First-principles data

Calculations on vanadium replacing germanium in alpha-PbO2-type GeO2 in #60 (on 1 of 8 sublattice sites) with HISS yield a calculated occupied-unoccupied gap of 4.029 eV, a M_tot per cell of 1 μ_B and a maximum local spin moment of 0.854 μ_B.

With mBEEF, we obtain for CsCl-type TlLi a N(E) within ~0.2 eV of EF of 0.327 states/eV per atom and a Fermi-surface average of vF of 13.66 10⁵ m/s.

With PET-OMat-S (machine-learned potential), we obtain for Cu2AgCo3 in #156 an elastic stiffness coefficient c44 of 45.77 GPa, a VRH Poisson's ratio of 0.328, a longitudinal wave speed cL in a polycrystal of 4.987 km/s, a transverse wave speed cT in a polycrystalline solid of 2.521 km/s and a Debye temperature derived from elastic moduli of 363.2 K.

With r2SCAN meta-GGA, we obtain for gallium replacing cadmium (site 1 of 4) in Cd4Mg3S6Se in #8 (on 1 of 8 sublattice sites) an a-axis lattice constant of 13.61 Å, a lattice parameter b of 4.123 Å, a unit-cell parameter c of 12.32 Å, an average distance from the dopant site to its 4 nearest neighbors of 2.481 Å and a relative change in volume per atom of -0.200 %.

Calculations on V2Pd5 in C2/c with DFT (PBEsol) yield an a-axis lattice constant of 12.12 Å, a lattice parameter b of 4.666 Å, a unit-cell parameter c of 6.987 Å, a volumetric mass density of 10.68 g/cm³, an average distance from each atom to its closest neighbor of 2.615 Å and a β (conventional cell) of 94.36 deg.

Calculations on N substituting for C (next to 6 Ti) in Ti2Mo2C3 in R-3m (1 in 12) with PET-OMat-S (machine-learned potential) yield a substitution energy of -2.08 eV.

With r2SCAN meta-GGA, we obtain for barium replacing strontium (8-fold site) in Sr2B2S5 in #1 (on 1 of 8 sublattice sites) a substitution energy of -0.03 eV.

With PET-OMAD-S (machine-learned potential), we obtain for a neutral Sn vacancy (site 2 of 3) in Ba2Au3Sn4As in P-4m2 (30-atom cell, from the pure elements) a formation energy E_f of 1.22 eV.

Calculations on a (101) slab of MgBaAsH in #129 (11.9 Å thin film) with DFT-LDA yield a calculated direct band gap of 1.462 eV.

Calculations on a neutral missing phosphorus atom (site 3 of 7) in Al2Ga5P7 in #160 (42-atom simulation cell, with respect to the elemental phases) with DFT-LDA (remark: doubtful: it includes the strain energy of another functional's geometry) yield a formation energy E_f of 3.60 eV.

With r2SCAN meta-GGA, we obtain for Au4Ta in #87 a N(E) within ~0.4 eV of EF of 0.611 states/eV per atom, a polycrystalline shear modulus in the Voigt-Reuss-Hill approximation of 26.29 GPa, a VRH-averaged elastic modulus E of 75.27 GPa, an elastic stiffness coefficient c11 of 216.0 GPa, an elastic stiffness coefficient c12 of 174.8 GPa and an elastic stiffness coefficient c13 of 161.8 GPa.

Calculations on a thin (11-20)-oriented layer of InZnMg (around 9 angstroms thick, outermost indium swapped out for thallium) with vdW-DF3-opt1 yield a N(E) within ~0.2 eV of EF of 0.400 states/eV per atom.

With PBEsol+SOC, we obtain for vanadium replacing arsenic (3-fold site) in As2Se3 in #12 (on 1 of 12 sublattice sites) a M_tot per cell of 2.001 μ_B, a maximum local spin moment of 1.859 μ_B and a largest orbital moment magnitude on any atom of 0.031 μ_B.

With DFT (PBEsol), we obtain for Pd3Pt2Fe4 in #12 a lowest Γ-point phonon frequency excluding acoustic modes (imaginary reported as negative) of 81.29 1/cm.

With r2SCAN+D3(BJ)-ATM, we obtain for Cu9ScCa2 in #12 a formation energy from the elements of -0.11 eV/atom.

With DFT-LDA, we obtain for a neutral missing silicon atom (site 2 of 2) in Ti2Si in #157 (27-site supercell) a N(E) within ~0.4 eV of EF of 0.884 states/eV per atom.

Calculations on beryllium replacing magnesium (4-fold site) in Mg3BN3 in #123 (on 1 of 12 sublattice sites) with MACE-MPA-0 (machine-learned potential) yield a substitution energy of 0.42 eV.

With LDA+SOC, we obtain for a (010) slab of AlAu in #62 (3.5 Å thin film) a work function Φ of 4.55 eV.

Calculations on a (100) slab of RuTa5 in #12 (14.5 Å thin film) with r2SCAN meta-GGA yield a work function Φ of 4.01 eV.

Measurements on undoped Pb3O4 (red lead, P42/mbc) find a band gap of 2.14 eV. Calculations on silver replacing lead (3-fold site) in minium (Pb3O4) (on 1 of 12 sublattice sites) with DFT-LDA yield a calculated largest Eg near the Fermi energy of 0.298 eV and a calculated occupied-unoccupied gap of 0.298 eV.

Calculations on neutral indium on the yttrium site in In4ScY2La in #166 (32-site supercell) with r2SCAN meta-GGA yield a largest displacement of a host atom of 0.477 Å.

With r2SCAN meta-GGA, we obtain for tin replacing niobium in Au2Nb in #191 (on 1 of 9 sublattice sites) a N(E) within ~0.4 eV of EF of 0.452 states/eV per atom.

Calculations on a neutral missing magnesium atom (next to 12 Mg) in HfMg14Ca in #187 (32-atom simulation cell, with respect to the elemental phases) with r2SCAN+SOC (remark: doubtful: it includes the strain energy of another functional's geometry) yield a formation energy E_f of 0.91 eV.

Calculations on a (110) slab of Zr3Sr2O8 in #12 (5.6 Å thin film) with DFT (PBEsol) yield an ionisation energy of 5.54 eV.